compound & symmetry & system & functional & bandgap calculated with spin–orbit coupling (SOC) [eV] & calculated minimum direct band gap [eV] & calculated band gap bowing parameter [eV] \\
\hline
LuNb0.5Ta0.5O4 & C2/c & random alloy & HSE & 5.25 & 5.45 & 0.89 \\